Computed values

formula & case & method & remark & result \\
\hline
dissociation of adsorbed cyclo[CH(SiCl$_{3}$)CHCHCHCH] into adsorbed Cp and adsorbed SiCl$_{3}$ on Si-terminated C54-TiSi$_{2}$(111) & - & rev-vdW-DF2 & not checked against measurements; the surface itself rearranges & reaction energy relative to isolated adsorbed species, without coadsorbate interactions -0.62 eV \\
H-terminated Si(001)-(2×1) with rebonded SB steps & reaction H* + H* → H2(g) (recombinative desorption) at two neighbouring rebonded atoms at a step's foot (Si-H and Ge-H), periodic surface cell, 4.73 nm² & r2SCAN+rVV10 & not checked against measurements & reaction energy to the separated products 2.01 eV; reaction energy with products still adsorbed 1.97 eV; E$_{des}$ (product) 0.04 eV \\
*CH$_{3}$CH + *O → *CH$_{2}$CH + *OH on Pt(111) & - & rev-vdW-DF2 & not checked against measurements & reaction energy relative to isolated adsorbed species, without coadsorbate interactions -0.21 eV \\
amorphous TiO$_{2}$ film surface with an areal OH density of 4.1/nm² & reaction O-H* + MoO2Cl2 → O-MoO2Cl* + HCl at a full inhibitor layer of 3-hexyne (bound by hexyne + H* → C6H11*; 2.7 per nm²), simulation cell cross-section 1.46 nm² & HSE06-D3(BJ)//r2SCAN+rVV10 & not checked against measurements; one patch of a glass that a learned potential made; the separated products may be too high & reaction energy including product desorption, relative to the separated reactants -0.21 eV \\
amorphous Si$_{3}$N$_{4}$ with 4.3×10¹⁴ cm⁻² NH$_{2}$ and 4.3×10¹⁴ cm⁻² NH & reaction N-H* + IiPr → N* and (IiPr·H)* (IiPr = 1,3-diisopropylimidazol-2-ylidene), simulation cell cross-section 2.33 nm² & r2SCAN+rVV10 & not checked against measurements; its edge-sharing tetrahedra may be unusually reactive; one patch of a glass that a learned potential made; the slab has a lower form & ΔE$_{r}$ for forming the adsorbed products from the non-interacting reactants -0.82 eV \\
bare (0001) face of ruthenium & reaction Ru(dmbd)(CO)3 → Ru(dmbd)(CO)2* + CO* (Ru(dmbd)(CO)3 = tricarbonyl(2,3-dimethylbutadiene)ruthenium) at a full inhibitor layer of (dimethylamino)trimethylsilane (bound by SiMe3(NMe2) → SiC5H14N* + ½ H2; 1.9 per nm²), less one molecule per cell,, simulation cell cross-section 1.57 nm² & optB88-vdW//r2SCAN+rVV10 & not checked against measurements & ΔE$_{r}$ for forming the adsorbed products from the non-interacting reactants -3.87 eV \\
cyclo[CH(SiCl$_{3}$)CHCHCHCH]* to cyclo[CH(SiCl$_{2}$)CHCHCHCH]* + Cl* over Ni-terminated δ-Ni$_{2}$Si(100) (axes b < a < c) & - & RPBE//rev-vdW-DF2 & not checked against measurements & reaction energy relative to isolated adsorbed species, without coadsorbate interactions -0.64 eV \\
InGaZnO$_{4}$ (amorphous) & reaction Ga-O + H2 → Ga-H + H-O of one molecule with one Ga-O bond, at one 2.11 Å bond picked as typical, with the attacked Ga bonded to 5 O, and the leaving O to 1 Zn, 2 In and 1 Ga at angles of 98°, 110° and 139° to the bond & rev-vdW-DF2 on r2SCAN+rVV10 geometries & the same calculation in r2SCAN+rVV10 missed its lab check on reaction energies; a learned potential made the glass; other bonds change too; the search is unsure in glasses with a metal; reducing the cations instead may be far more favourable & energy change on reaction, starting from the free gas and the gas-free glass (negative when favoured) 1.03 eV \\
reaction Ti(CH3CH(CH3)OH)N* → TiN* + CH3CH(CH3)OH* on N/Ti-terminated TiN(100) & - & rev-vdW-DF2 & this method puts whole depositions too far uphill & reaction energy relative to isolated adsorbed species, without coadsorbate interactions 0.44 eV \\
bare (110) face of tungsten & reaction HfCp2Cl2 → Hf(C5H5)2Cl* + Cl* (HfCp2Cl2 = dichlorobis(cyclopentadienyl)hafnium), simulation cell cross-section 1.13 nm² & rev-vdW-DF2//r2SCAN+rVV10 & not checked against measurements & reaction energy from the separated reactants to the adsorbed products, with the surface annealed -2.36 eV \\
surface reaction MoNCl$_{2}$(ads) + H(ads) → MoNCl(ads) + HCl(ads) on Mo/N-terminated β-Mo$_{2}$N(001) & - & r2SCAN+rVV10//rev-vdW-DF2 & this method puts whole depositions too far uphill & reaction energy relative to isolated adsorbed species, without coadsorbate interactions 1.86 eV \\
Al$_{2}$O$_{3}$ (amorphous) & reaction Al-O + H2S → Al-SH + H-O of one molecule with one Al-O bond, at a typical 1.82 Å bond making Al–O–Al angles of 118° and 132°, target Al bonded to 5 O, leaving O to 3 Al & r2SCAN+rVV10 & this method missed its lab check on reaction energies; a learned potential made the glass; other bonds change too; the search is unsure in glasses with a metal; the attacked bond doesn't fully break; includes a lasting rearrangement of the glass & energy change on reaction, starting from the free gas and the gas-free glass (negative when favoured) 2.98 eV \\
α-cristobalite SiO$_{2}$(101) with 4.9 single Si-OH groups per nm² & reaction O-SiH2(NEt2)* → O-SiH3* + EtN=CHMe (β-hydride elimination; following O-H* + SiH2(NEt2)2 → O-SiH2(NEt2)* + HNEt2; the grafted Si is bonded to one O of the surface), periodic surface cell, 1.63 nm² & RPBE//r2SCAN+rVV10 & not checked against measurements & reaction energy to the separated products 0.99 eV; ΔE$_{rxn}$ (separated products, best site found) 1.01 eV; reaction energy with products still adsorbed 0.96 eV; E$_{des}$ (product) 0.03 eV \\
decomposition of chemisorbed or physisorbed AlBrI$_{3}$ to surface-bound AlI$_{3}$ and Br on Al/Sc-terminated Al$_{3}$Sc(111) & - & optB88-vdW//rev-vdW-DF2 & this method puts whole depositions too far uphill & reaction energy relative to isolated adsorbed species, without coadsorbate interactions -0.81 eV \\
dissociation of adsorbed CHC into C2* and H* on Si-terminated t-MoSi$_{2}$(112) (tetragonal) & - & rev-vdW-DF2 & not checked against measurements & reaction energy relative to isolated adsorbed species, without coadsorbate interactions 1.06 eV \\
the reaction CH2NH2* → CH2* + NH2* on Al/Ir-terminated IrAl(110) & - & RPBE//rev-vdW-DF2 & not checked against measurements & reaction energy relative to isolated adsorbed species, without coadsorbate interactions 0.22 eV \\
AlH(CH$_{3}$)Cl* dissociation into AlHCl* and CH$_{3}$* on the Al/Co-terminated CoAl(110) surface & - & optB88-vdW//rev-vdW-DF2 & this method puts whole depositions too far uphill & reaction energy relative to isolated adsorbed species, without coadsorbate interactions -0.12 eV \\
amorphous HfO$_{2}$ film surface with an areal OH density of 6.7/nm² & reaction O-H* + HfCp2Me2 → O-Hf(C5H5)2Me* + CH4 (HfCp2Me2 = bis(cyclopentadienyl)dimethylhafnium) at a full inhibitor layer of acetylacetone (enol) (bound by Hacac + OH* → C5H7O2* + H2O; 3.3 per nm²), less one molecule per cell,, simulation cell cross-section 1.19 nm² & optB88-vdW//r2SCAN+rVV10 & not checked against measurements; one patch of a glass that a learned potential made; the separated products may be too high & reaction energy including product desorption, relative to the separated reactants -0.33 eV \\
reaction Ir(acac)(CO)2* → Ir(CH3C(O)CC(CH3)O)(CO)2* + H* on Ir(111) & acac: acetylacetonate & optB88-vdW//rev-vdW-DF2 & this method puts whole depositions too far uphill & reaction energy relative to isolated adsorbed species, without coadsorbate interactions -0.03 eV \\
Mo(acac)2(ad) + O(ad) → Mo(CH$_{3}$C(O)CC(CH$_{3}$)O)(acac)(ad) + OH(ad) on the (110) face of molybdenum & acac: acetylacetonate & RPBE//rev-vdW-DF2 & this method puts whole depositions too far uphill & reaction energy relative to isolated adsorbed species, without coadsorbate interactions 0.33 eV \\
H/Si(100)-(2×1) at one H per dimer atom & reaction EtOH → OEt* + H* (by O-H scission, opening one of the surface's Si-Si bonds; EtOH = ethanol), simulation cell cross-section 1.18 nm² & optB88-vdW//r2SCAN+rVV10 & not checked against measurements & ΔE$_{r}$ for forming the adsorbed products from the non-interacting reactants -1.07 eV \\
bare Cu(111) & reaction CH3S* → CH3* + S* at a full inhibitor layer of methanethiol (bound by MeSH → CH3S* + ½ H2; 6.1 per nm²), 1.48 nm² cell & optB88-vdW//r2SCAN+rVV10 & r2SCAN+rVV10 missed its lab check on layers' densities and losses; other bonds change too; the products may lie far above their lowest places & energy of reaction to the adsorbed products 0.63 eV \\
Rh(111) + 4.0 F nm⁻² (terrace) & etch step *RhF3 + *F → RhF4(g) (the Rh is an adatom, and takes F from the terrace), 0.99 nm^2 surface supercell & r2SCAN+rVV10 & not checked against measurements; r2SCAN+rVV10's magnetism here may be an artefact; the open-shell product is less sure & reaction energy to the separated products 3.83 eV; reaction energy of the product desorption step 4.20 eV; desorption energy of the gaseous product from its lowest adsorbed form found 4.35 eV \\
surface reaction SiH$_{2}$* → SiH* + H* on the Si-terminated PtSi(011) surface (axes b < a < c) & - & rev-vdW-DF2 & not checked against measurements & reaction energy relative to isolated adsorbed species, without coadsorbate interactions -0.39 eV \\
reaction Rh(Me-amd)(CO)2* → Rh(CH3NC(CH2)NCH3)(CO)2* + H* on Si-terminated MnP-type RhSi(011) (axes b < a < c) & Me-amd: N,N'-dimethylacetamidinate & r2SCAN+rVV10//rev-vdW-DF2 & this method puts whole depositions too far uphill & reaction energy relative to isolated adsorbed species, without coadsorbate interactions 0.10 eV \\
Co(CH$_{3}$C(O)CHC(CH$_{2}$)O)* → Co* + CH$_{3}$C(O)CHC(CH$_{2}$)O* on the Si-terminated CoSi$_{2}$(111) surface & - & rev-vdW-DF2 & this method puts whole depositions too far uphill & reaction energy relative to isolated adsorbed species, without coadsorbate interactions -0.26 eV \\
amorphous WO$_{3}$, OH coverage 4.1 nm⁻² (native WOx model) & reaction O-H* + MoCl5 → O-MoCl4* + HCl at a full inhibitor layer of (dimethylamino)trimethylsilane (bound by SiMe3(NMe2) + H* → SiC3H9* + C2H7N; 2.7 per nm²), simulation cell cross-section 1.46 nm² & HSE06-D3(BJ)//r2SCAN+rVV10 & not checked against measurements; a product has no bond to the surface, and might desorb; a surface atom is drawn up, over an unknown barrier; its electronic state is in doubt; may be too low, as electrons probably enter the slab's coarsely sampled conduction band; one patch of a glass that a learned potential made & ΔE$_{r}$ for forming the adsorbed products from the non-interacting reactants -0.38 eV; reaction energy including product desorption, relative to the separated reactants -0.23 eV \\
hydroxylated ZrO$_{2}$($\bar{1}$11) in the monoclinic phase, with 4.5 bridging OH/nm² & reaction MoCp2H2 → MoH(C5H5)2* + H* (MoCp2H2 = bis(cyclopentadienyl)dihydridomolybdenum), simulation cell cross-section 1.33 nm² & optB88-vdW//r2SCAN+rVV10 & not checked against measurements & reaction energy from the separated reactants to the adsorbed products, with the surface annealed -0.20 eV \\
*Co(PF$_{3}$) → *Co + *PF$_{3}$ on Co(0001) & - & RPBE//rev-vdW-DF2 & this method puts whole depositions too far uphill; a bond is so stretched that an adsorbate may be little more than its pieces; a ligand is bound by another atom than usual & reaction energy relative to isolated adsorbed species, without coadsorbate interactions -0.20 eV \\
amorphous SiBCN containing 8 atomic percent hydrogen (modeled as Si$_{28}$B$_{24}$N$_{54}$C$_{8}$H$_{10}$) & reaction B-C + H2O → B-OH + H-C of one molecule with one B-C bond, at one 1.64 Å bond picked for a low transition state and for a low product, with the attacked B bonded to 1 N and 2 C, and the leaving C to 2 B and 2 Si at angles of 91°, 117° and 121° to the bond & r2SCAN on r2SCAN+rVV10 geometries & the same calculation in r2SCAN+rVV10 missed its lab check on reaction energies; the glass is a bond-switching model; this glass's gap and easiest reactions may be those of defects; the molecule splits at another bond first & energy change on reaction, starting from the free gas and the gas-free glass (negative when favoured) -2.33 eV \\
Nb$_{2}$O$_{5}$ (amorphous) & reaction Nb-O + H2O → Nb-OH + H-O of one molecule with one Nb-O bond, at a typical Nb–O–Nb linkage of 151°, breaking bond 1.91 Å, target Nb bonded to 5 O, leaving O to 2 Nb & rev-vdW-DF2 on r2SCAN+rVV10 geometries & the same calculation in r2SCAN+rVV10 missed its lab check on reaction energies; a learned potential made the glass; other bonds change too; the search is unsure in glasses with a metal; the attacked bond doesn't fully break & energy change on reaction, starting from the free gas and the gas-free glass (negative when favoured) -0.44 eV \\
otherwise H-covered Si(001)-2×1, with one P atom as the first atom's partner in its dimer & reaction Cl* + H* → HCl(g) (recombinative desorption) at neighbouring atoms of two dimers in one row (Si-Cl and Si-H), no H on P, 2.36 nm² cell & HSE06-D3(BJ)//r2SCAN+rVV10 & not checked against measurements & reaction energy to the separated products 3.21 eV \\